According to vdW-DF2, Br substituting for Te in V2Te (space group P4/nmm) (1 in 8) has a DOS within ~0.4 eV of EF of 0.972 states/eV per atom.
According to r²SCAN, Cl at the As position (site 3 of 4) in monoclinic zinc diarsenide (space group No. 14) (1 in 16) has an a of 9.014 angstrom, a lattice parameter b of 7.761 angstrom, a lattice constant c of 8.102 angstrom, a mean dopant–neighbour distance over the 4 closest atoms of 2.815 angstrom and a relative change in mean atomic volume of -0.739 %.
At the PBEsol level, a (110) slab of cubic MgTiIrGa intermetallic (space group No. 216) (19.7 Å film) shows an E_surf of 1.8 J/m².
At the r2SCAN+rVV10 level, In at the vanadium position in tetragonal vanadyl molybdate (space group No. 85) (1 in 4) (remark: doubtful) shows a lattice constant c of 3.901 angstrom and a relative change in mean atomic volume of -0.086 %.
According to PBEsol, Ag2ZnIn2S5 (space group Cm) has a minimum optical phonon frequency ω_min at the Γ point (imaginary modes negative) of 29.53 1/cm.
According to HSE12s, Bi at the Se position (site 3 of 4) in trigonal MgCd5Se4Te2 (space group No. 156) (1 in 12) has a computed energy gap between occupied and unoccupied states of 0.000 eV.
According to HSE06, monoclinic magnesium cadmium zinc sulfide Mg3CdZn2S6 (space group No. 8) has a computed largest spacing between adjacent energy levels near the Fermi level of 3.333 eV and a computed energy gap between occupied and unoccupied states of 3.333 eV.
At the PBEsol+SOC level, matlockite-type cerium oxychloride(100) surface (6.0 Å film) shows a net magnetic moment μ of 0.3 μB/atom.
According to PBEsol, a neutral Al-on-Co antisite in tetragonal CoAl4 intermetallic (space group No. 139) (25-atom cell) has a DOS within ~0.4 eV of EF of 0.393 states/eV per atom.
According to PBEsol, cubic magnesium vanadium sulfide MgV4S8(001) surface (space group No. 216) (14.6 Å film) has an average nearest-neighbor distance of 2.325 angstrom, a z_max − z_min of the slab's atomic positions of 12.77 angstrom and a minimum nearest-neighbour distance of 2.203 angstrom.
At the HSE06 level, the (101) surface of MoCr8 (space group I4/mmm) (5.4 Å film) shows a DOS within ~0.2 eV of EF of 0.783 states/eV per atom.
According to r2SCAN+D3(BJ)-ATM, P at the S position (site 1 of 7) in trigonal Hf2Zr2S7Se (space group No. 156) (1 in 28) (remark: doubtful) has a total magnetic moment per cell of 0.999 μ_B.